Computed values

Calculations on an O atom (bonded to 2 In, 1 Ga and 1 Zn; 3.36 Å from the defect) at an O vacancy holding one H (charge +1; as H on metal; the missing O was bonded to 2 In, 1 Ga and 1 Zn; nearest metals Ga at 1.9 Å, In at 2.3 Å, Zn at 2.5 Å, In at 2.7 Å and In at 3.9 Å) in amorphous In-Ga-Zn oxide (In:Ga:Zn = 4:1:1) with r2SCAN (remark: such values missed their lab check; a learned potential made the glass; the sign means little, as η is near 1) yield a C_Q (e²qQ/h) of ¹⁷O of -1.62 MHz and an EFG asymmetry parameter η of 0.92.
With r2SCAN molecular dynamics, we obtain for one impact of a neutral 25 eV Ar atom on partially Br-substituted H–Si(111), one H per top Si atom before 7.8 H→Br exchanges per nm² (perpendicular incidence, target point 0.1 Å from the highest Si, line 0.10 Å from Br lying 2.2 Å above the top and 0.10 Å from Si lying at the top, substrate at 0 K) (remark: not checked against measurements; one trajectory, not a mean) a kinetic energy of the reflected argon atom of 4.67 eV, a fraction of incident energy retained by the reflected Ar of 18.7 %, an Ar reflection angle (from the surface normal) of 14 degrees and a scattering angle of reflected Ar relative to the incident direction of 166 degrees.